Simulation summary

- HgCdC4N4S4 [I-4], -3% uniaxial strain along [100]: r²SCAN lowest optical-branch frequency at the BZ center (negative for an imaginary mode) 29.23 cm^-1, average ε_∞ 3.424, directionally averaged long-wavelength refractive index 1.851 [lab value: unstrained HgCdC4N4S4 (I-4): refractive index 1.7439 (single crystal, at 706.5 nm, along c, 293 K)]
- CaZnSn [P63mc], at 0.5 GPa: PBEsol N(E) within ~0.2 eV of E_F 0.121 states/eV per atom
- hexagonal CoMg2Sn [P6_3/mmc]: r²SCAN+SOC N(E) within ~0.2 eV of E_F 0.556 states/eV per atom
- Fe [Fm-3m], at 5 GPa: r²SCAN (remark: doubtful) a-axis lattice constant 3.395 Å, crystallographic density D_x 9.482 g/cm^3, mean nearest-neighbour distance 2.400 Å, shortest Fe–neighbor distance in the first coordination shell 2.400 Å, first-shell Fe bond distance (max.) 2.400 Å, volumetric strain -1.524 % [lab value: Fe (fcc, Fm-3m) at ambient pressure: a = 3.59 Å (metastable fcc phase); Fe (α (bcc), Im-3m) at ambient pressure: density 7.88 g/cm³ (293 K)]